Sc3Rh4Cu(10-10) surface [R-3m], 6.4 Å thick film by r²SCAN → electronic DOS in a window of about ±0.2 eV centered on the Fermi energy 0.522 states/eV per atom
TiMoReS6 [Cm] by OFR2 → electronic DOS in a window of about ±0.2 eV centered on the Fermi energy 0.184 states/eV per atom
V4Al5(001) surface [I4/mmm], 3.5 Å thick film by v2-sregTM → electronic DOS in a window of about ±0.2 eV centered on the Fermi energy 1.121 states/eV per atom
Sc4C2F(11-20) surface [R-3m], 4.9 Å thick film by GGA-PBEsol → electronic DOS in a window of about ±0.2 eV centered on the Fermi energy 0.829 states/eV per atom
Nb2Co3Ag(010) surface [Ama2], 8.3 Å thick film by GGA-PBEsol → electronic DOS in a window of about ±0.2 eV centered on the Fermi energy 1.264 states/eV per atom
Ta2WB2 [P4/mbm] by HSE → electronic DOS in a window of about ±0.2 eV centered on the Fermi energy 0.179 states/eV per atom
V2MoPd(110) surface [P4/mmm], 6.5 Å thick film by r²SCAN+SOC → electronic DOS in a window of about ±0.2 eV centered on the Fermi energy 0.947 states/eV per atom
TiAuAl(110) surface [I4mm], 8.3 Å thick film by WC → electronic DOS in a window of about ±0.2 eV centered on the Fermi energy 0.938 states/eV per atom
ScPt2Zn [I-4m2], (100) surface, 5.7 Å film by WC → electronic DOS in a window of about ±0.2 eV centered on the Fermi energy 0.705 states/eV per atom
Ru2CoNi(11-20) surface [P-6m2], 3.9 Å thick film by r²SCAN → electronic DOS in a window of about ±0.2 eV centered on the Fermi energy 1.222 states/eV per atom, DOS spin polarization near E_F -34.68 %, largest local spin magnetic moment μ_spin 1.984 μB
SmH2 [Fm-3m] by GGA-PBEsol → electronic DOS in a window of about ±0.2 eV centered on the Fermi energy 2.623 states/eV per atom, mean Fermi velocity ⟨v_F⟩ 0.433 10⁵ m/s, DOS spin polarization near E_F 95.95 %, largest local spin magnetic moment μ_spin 5.346 μB
MoRu2Ni, (100) film, about 8 Å thick ({11-20} on the underlying hexagonal axes) by r²SCAN → electronic DOS in a window of about ±0.2 eV centered on the Fermi energy 1.108 states/eV per atom
Zr2Mo2C3 [R3m], (11-20) surface, 6.3 Å film by r²SCAN+SOC → electronic DOS in a window of about ±0.2 eV centered on the Fermi energy 0.620 states/eV per atom
iron disilicide(101) surface [P4/mmm], 4.8 Å thick film by GGA-PBEsol → electronic DOS in a window of about ±0.2 eV centered on the Fermi energy 0.471 states/eV per atom
Ru2Al3(110) surface [I4/mmm], 6.5 Å thick film by r²SCAN+rVV10 → electronic DOS in a window of about ±0.2 eV centered on the Fermi energy 0.490 states/eV per atom
TiRu2Pt2Al3 [P4mm] by r²SCAN+SOC → electronic DOS in a window of about ±0.2 eV centered on the Fermi energy 0.284 states/eV per atom